r²SCAN ΔSCF on r²SCAN+rVV10 geometries predicts that a surface F atom (bonded to Ta of the adsorbate; 0.9 Å above the adsorbate-free surface's top heavy atom) beside reacted Ta(NMe2)5 (split into C8H24FN4Ta (with F from the slab, with no bond to the surface) and C2H6N (on Si)) on Si(100)-(2×1) with the dangling bond of every dimer atom saturated by one F (coverage 0.85 × 10¹⁴ cm⁻²) (remark: its lab check passed, but had no case like this; other products may be lower) has an E$_B$(F 1s) (adsorbate-free surface E$_{vac}$ = 0, calibrated to one experimental line) of 689.80 eV.

rev-vdW-DF2 predicts that Mo_4 cluster on the clean m-WO$_3$(001) surface (putative global minimum, unreacted with the surface) (remark: the same calculation in r2SCAN+rVV10 missed its lab check; an atom lies within the surface) has a ΔE per atom relative to bulk metal of 1.67 eV, a cluster binding energy per atom with respect to atoms in vacuum (> 0 if bound) of 5.09 eV and a fragmentation energy, N → 2 + 2 atoms, both fragments adsorbed of 0.42 eV.

rev-vdW-DF2 predicts that the reaction Ti(CH3)(NH2)Cp2* → Ti(CH3)Cp2* + NH2* on N/Ti-terminated TiN(100) (remark: the barrier may be too low, as DFT didn't follow the whole path) has a Ti-N bond length in the transition state (breaking bond) of 4.21 Å, a rigid-slab imaginary frequency at the first-order saddle point, given as a positive number of 78 cm⁻¹, a net QTAIM charge on the adsorbate in the transition state of -0.66 e and a ZPE(TS) − ZPE(reactant state) of -0.10 eV.

transition-state theory on r²SCAN+rVV10 with PBEsol's prefactor gives a single hafnium atom on the (10-10) face of ruthenium (remark: this method missed its lab check on barriers; the slab's magnetism may be an artefact; only a scale, as the barrier is under 3 kT) a single-path hopping rate in the most favourable direction at 250 °C of 1.9e+11 s⁻¹ and a single-path hopping rate in the most favourable direction at 400 °C of 3e+11 s⁻¹.

HSE06 on r²SCAN geometries predicts that a Ga atom (bonded to 4 O; 2.87 Å from the defect) at an O vacancy holding one H (charge -1; as H on metal; the missing O was bonded to 3 Ga; nearest metals Ga at 1.6 Å, Ga at 1.7 Å, Ga at 2.2 Å, Ga at 3.2 Å and Ga at 3.3 Å) in amorphous Ga-Zn oxide (Ga:Zn = 5:1) (remark: such values missed their lab check; a learned potential made the glass; metals trap two of the electrons) has a ⁷¹Ga QCC (C_Q) of 23.0 MHz.

transition-state theory on RPBE with r²SCAN+rVV10's prefactor predicts that a single Sn adatom at a close-packed step of Ag(100) (remark: the same calculation in r2SCAN+rVV10 missed its lab check on barriers) has a k$_{hop}$,down per path (T = 25 °C) of 0.016 s⁻¹, a k$_{hop}$,down per path (T = 100 °C) of 11 s⁻¹, a k$_{hop}$,down per path (T = 250 °C) of 19000 s⁻¹ and a k$_{hop}$,down per path (T = 400 °C) of 1.2e+06 s⁻¹.

PBEsol predicts that La,F-codoped polar orthorhombic HfO$_2$ (Pca2₁) with La on 12.5% of cation sites and F on 6.25% of anion sites (σ = 0, Hf$_{28}$La$_4$O$_{60}$F$_4$ SQS (one configuration), monodomain, direction 1 = longest axis, direction 3 = +P defined from the fluorite structure) (remark: not checked against measurements) has a piezoelectric coefficient d$_{33}$ of -1.3 pm/V, a piezoelectric coefficient d$_{31}$ of -3.5 pm/V, a piezoelectric coefficient d$_{32}$ of -1.3 pm/V, a piezoelectric coefficient d$_{15}$ of -2.2 pm/V, a piezoelectric coefficient d$_{24}$ of 7.6 pm/V and a clamped-film piezoelectric coefficient d33,f along c of -2.95 pm/V.

HSE06 predicts that Au on the Al site (Au$_{Al}$) in Al3 As4 In1 in P-43m (alloy with ordered site occupancies) has a spectral width of the emission at room temperature (h⁺ capture, initial q = -2) of 0.23 eV.